| formula | symmetry | system | method | remark | result |
|---|---|---|---|---|---|
| Sn2Si3 | Cm | V_Sn^{0} defect (site 1 of 4), 30-atom cell | r²SCAN+SOC | doubtful: a label or description may not fit the structure that was computed | density of states within about 0.4 eV of the Fermi level 0.123 states/eV per atom |
| IrTi3O | I4/mcm | In_Ir defect, 1 in 8 | PBEsol+U | - | density of states within about 0.4 eV of the Fermi level 0.787 states/eV per atom |
| BiCoLa3 | I4/mcm | As_Bi defect, 1 in 6 | r2SCAN meta-GGA | - | density of states within about 0.4 eV of the Fermi level 0.687 states/eV per atom |
| In5PdZr | P4/mmm | - | HSE06 hybrid DFT | - | density of states within about 0.4 eV of the Fermi level 0.374 states/eV per atom; shear modulus (Hill average) 23.84 GPa; Young's modulus (Hill average) 65.21 GPa; elastic constant C11 118.7 GPa; elastic constant C12 50.98 GPa; elastic constant C13 69.65 GPa |
| Zr4Hf3N7 | R3 | V_Zr^{0} defect (site 1 of 2), 28-atom cell | HSE06 hybrid DFT | - | density of states within about 0.4 eV of the Fermi level 0.202 states/eV per atom |
| Zr4Au3In | P4/mmm | neutral Au interstitial, 32-atom cell | r2SCAN meta-GGA | - | density of states within about 0.4 eV of the Fermi level 0.855 states/eV per atom |
| A15 W3Si | - | Al_Si defect, 1 in 8 | HSE06 hybrid DFT | - | density of states within about 0.4 eV of the Fermi level 0.352 states/eV per atom |
| Cu3Au-type SnNi3 | - | - | TM | - | density of states within about 0.4 eV of the Fermi level 0.817 states/eV per atom |
| RuMgAs | P4/nmm | - | HISS | - | density of states within about 0.4 eV of the Fermi level 0.377 states/eV per atom |
| PtTi2 | I4/mmm | Ag_Pt defect, 1 in 9 | OFR2 | - | density of states within about 0.4 eV of the Fermi level 0.701 states/eV per atom |
| In4Mg4Ba5 | P-1 | - | MGGAC | - | density of states within about 0.4 eV of the Fermi level 0.754 states/eV per atom |
| HfZr3P4 | Pm-3m | neutral Zr vacancy, 32-atom cell | r²SCAN+SOC | - | density of states within about 0.4 eV of the Fermi level 0.420 states/eV per atom |
| Hf3Si2 | P4/mbm | - | r²SCAN+rVV10 | - | density of states within about 0.4 eV of the Fermi level 0.616 states/eV per atom |
| Mo3TiTe8 | Pmm2 | F_i^{0} defect, 24-atom cell | r2SCAN meta-GGA | - | density of states within about 0.4 eV of the Fermi level 0.310 states/eV per atom |
| InCu3O6 | C2/m | Ni_Cu defect (4-fold site), 1 in 9 | BLYP | - | density of states within about 0.4 eV of the Fermi level 0.662 states/eV per atom |
| Hf4NiGe | I422 | - | r2SCAN meta-GGA | - | density of states within about 0.4 eV of the Fermi level 0.999 states/eV per atom |
| HfCrAl6 | P4/mmm | Mo substituting for Cr, 1 in 4 | DFT-LDA | - | density of states within about 0.4 eV of the Fermi level 0.441 states/eV per atom; spin polarisation near the Fermi level 16.10 %; net spin moment of the cell 4.351 μB; largest spin moment on one atom 1.752 μB |
| L12 Cu3Pd | - | Pt_Cu defect, 1 in 24 | r2SCAN meta-GGA | - | density of states within about 0.4 eV of the Fermi level 0.390 states/eV per atom |
| Sc3S4 | P-1 | O_S defect (5-fold site), 1 in 16 | r²SCAN+D3(BJ) | - | density of states within about 0.4 eV of the Fermi level 0.303 states/eV per atom |
| ZrHfSbAs | P-6m2 | - | MN12-L | - | density of states within about 0.4 eV of the Fermi level 0.305 states/eV per atom |
| CaAl2Si2 | P63/mmc | Ge substituting for Si, 1 in 12 | DFT-LDA | - | density of states within about 0.4 eV of the Fermi level 0.198 states/eV per atom |
| Sn3Ti2SSe9 | P1 | - | N12 | - | density of states within about 0.4 eV of the Fermi level 0.408 states/eV per atom |
| NiV3 | Pm-3n | - | DFT (PBEsol) | - | density of states within about 0.4 eV of the Fermi level 1.345 states/eV per atom |
| Au4Ag3Al | P4/mmm | neutral Ag vacancy (site 1 of 2), 32-atom cell | optB88-vdW | - | density of states within about 0.4 eV of the Fermi level 0.287 states/eV per atom |
| Sr5Ag3 | Fmmm | - | r²SCAN-L | - | density of states within about 0.4 eV of the Fermi level 0.716 states/eV per atom |
| GaCuTa4 | P4/mcc | Ta_Cu^{0} defect, 24-atom cell | EV93 | - | density of states within about 0.4 eV of the Fermi level 0.664 states/eV per atom |
| CoTiSi | P-62m | Cd_Ti defect, 1 in 9 | r²SCAN+SOC | doubtful: the average over energy may be far from the value at the Fermi level itself, and can even change the other way | density of states within about 0.4 eV of the Fermi level 0.646 states/eV per atom |
| Rh3Sc2Y | P4/mmm | V_Rh^{0} defect (13-fold site), 24-atom cell | HSE06 hybrid DFT | - | density of states within about 0.4 eV of the Fermi level 0.367 states/eV per atom |
| Ga6Ni4La | P-6m2 | - | r2SCAN meta-GGA | - | density of states within about 0.4 eV of the Fermi level 0.405 states/eV per atom |
| Zn4Cu3Ti | P4/mmm | - | HISS | - | density of states within about 0.4 eV of the Fermi level 0.381 states/eV per atom |
| LaGaAl3 | I4mm | neutral La-on-Al antisite (4-fold site), 45-atom cell | HSE06 hybrid DFT | - | density of states within about 0.4 eV of the Fermi level 0.392 states/eV per atom |
| Au4Sc | C2/m | V_Sc^{0} defect, 30-atom cell | HISS | doubtful: the average over energy may be far from the value at the Fermi level itself, and can even change the other way | density of states within about 0.4 eV of the Fermi level 0.272 states/eV per atom |